Simulation summary

1. RbTlIn2I6 [R3]: r2SCAN+rVV10 formation energy -0.81 eV atom⁻¹
2. trigonal Ag2FeAlO4 [P-3m1, #164]: r2SCAN+U ⟨q_Bader⟩(Ag) 0.52 e, ⟨q_Bader⟩(Fe) 1.91 e, ⟨q_Bader⟩(Al) 2.58 e, ⟨q_Bader⟩(O) -1.39 e
3. orthorhombic PdAg [Pmmn, #59]: DFT (r2SCAN) calculated energy gap 0.00 eV
4. monoclinic Ti2VSe4 [C2/m, #12]: DFT (r2SCAN) average volume per atom 20.0 Å³ per atom